First-principles data

formula	space group	system	theory	remark	result
TaTiSi2	Pmm2	under 2.5 GPa	r²SCAN+SOC	-	D(E) averaged from about 0.4 eV below to about 0.4 eV above EF 0.482 states/eV per atom
CrHfN2	P-6	-	WC	-	D(E) averaged from about 0.4 eV below to about 0.4 eV above EF 0.455 states/eV per atom
W3MoSe2Te6	Pm	-1% biaxial strain in the (001) plane	PBE+D3(BJ)	-	D(E) averaged from about 0.4 eV below to about 0.4 eV above EF 0.283 states/eV per atom; ΔE vs. the undeformed cell 2.540 meV/atom; average in-plane stress (tensile positive) -1.717 GPa
SnTlIn2Ti12	P-6m2	+0.75% strain applied along the [0001] axis	DFT (PBEsol)	-	D(E) averaged from about 0.4 eV below to about 0.4 eV above EF 1.208 states/eV per atom; ΔE vs. the undeformed cell 0.614 meV/atom; axial stress under uniaxial loading (tensile positive) 1.450 GPa
Zr2HfCo6Si6	C2/m	+0.75% strain applied along the [100] axis	DFT (LDA)	-	D(E) averaged from about 0.4 eV below to about 0.4 eV above EF 0.553 states/eV per atom; ΔE vs. the undeformed cell 0.632 meV/atom; axial stress under uniaxial loading (tensile positive) 2.209 GPa
V2TiHfO8	C222	(010) in-plane biaxial strain of -1.5%	rSCAN	-	D(E) averaged from about 0.4 eV below to about 0.4 eV above EF 0.399 states/eV per atom; DOS spin polarization near EF 99.62 %; max. atomic spin moment ms 1.056 μB; ΔE vs. the undeformed cell 5.029 meV/atom; average in-plane stress (tensile positive) -4.482 GPa
Pd2SeS3	Pc	+1.6% biaxial strain in the (001) plane	rev-vdW-DF2	-	D(E) averaged from about 0.4 eV below to about 0.4 eV above EF 0.173 states/eV per atom; ΔE vs. the undeformed cell 3.528 meV/atom; average in-plane stress (tensile positive) 1.874 GPa
NbTi5C3N3	Cm	-0.8% strain applied along the [100] axis	DFT (r2SCAN)	-	D(E) averaged from about 0.4 eV below to about 0.4 eV above EF 0.319 states/eV per atom; ΔE vs. the undeformed cell 1.025 meV/atom; axial stress under uniaxial loading (tensile positive) -3.806 GPa
HfVSe4	Pc	+1.5% biaxial strain in the (001) plane, other dimensions held	DFT (LDA)	-	D(E) averaged from about 0.4 eV below to about 0.4 eV above EF 0.457 states/eV per atom; DOS spin polarization near EF 71.73 %; max. atomic spin moment ms 1.419 μB
Li2Cd5	P4/mbm	on the lattice of Li2Sn5	DFT (PBEsol)	doubtful	D(E) averaged from about 0.4 eV below to about 0.4 eV above EF 0.345 states/eV per atom
ReVS3Se	P3m1	-	PBE+D3(BJ)	-	D(E) averaged from about 0.4 eV below to about 0.4 eV above EF 0.692 states/eV per atom; DOS spin polarization near EF -1.09 %; max. atomic spin moment ms 0.422 μB
Sn2CuAu	R3	(0001) in-plane biaxial strain of +1%	DFT (r2SCAN)	-	D(E) averaged from about 0.4 eV below to about 0.4 eV above EF 0.339 states/eV per atom; ΔE vs. the undeformed cell 1.868 meV/atom; average in-plane stress (tensile positive) 1.633 GPa
FeCo3S8	R-3	-1% biaxial strain in the (0001) plane	DFT (LDA)	-	D(E) averaged from about 0.4 eV below to about 0.4 eV above EF 0.573 states/eV per atom; DOS spin polarization near EF 27.28 %; max. atomic spin moment ms 0.652 μB
NbTa5C6	Pmmm	(001) biaxial strain, ε∥ = +3%, ε⊥ = 0	DFT (PBE)	-	D(E) averaged from about 0.4 eV below to about 0.4 eV above EF 0.346 states/eV per atom; ΔE vs. the undeformed cell 45.58 meV/atom; average in-plane stress (tensile positive) 20.23 GPa
W5GeSi2	Ima2	(100) in-plane biaxial strain of +1.2%	DFT (PBEsol)	doubtful: the average over energy may be far from the value at the Fermi level itself, and can even change the other way	D(E) averaged from about 0.4 eV below to about 0.4 eV above EF 0.563 states/eV per atom
In3GaN2As2	P-4m2	+2% biaxial strain in the (100) plane	PBE+D3	-	D(E) averaged from about 0.4 eV below to about 0.4 eV above EF 0.185 states/eV per atom